Computed values

formula & space group & system & functional & lowest optical phonon at the zone centre (negative if imaginary) [cm⁻¹] \\
\hline
Al3InP4 & No. 215 & +0.5% [001] uniaxial strain & GFN1-xTB (tight binding) & 78.50 \\
MgZnO2 & No. 65 & under biaxial strain of +0.8% in the (001) plane & PBE+D3 & 66.06 \\